thermal ALD of CuAl on Al/Cu-terminated η2-CuAl(001) (axes b < c < a) from Cu(dmap)2, then Al(CH3)3, doses: 10 Pa for 2 s then 100 Pa for 10 s, with 5 s purges, dmap: 1-dimethylamino-2-propoxide by a mean-field microkinetic model on rev-vdW-DF2 (worse than guessing on published processes) (remark: this model missed its lab check; growth from the precursor alone may be false; the precursor already loosens a ligand as it lands; the model has no sink for the precursor's carbon, so any that stays limits growth; saturation is unsure, as dense layers rebuild the surface; unlimited, CVD-like growth from an endless supply of gas, off the film's composition, with solid C favoured) → net number of Al atoms deposited per unit area per cycle at 300 °C 3.4 atoms/nm², net number of Cu atoms deposited per unit area per cycle at 300 °C 25 atoms/nm²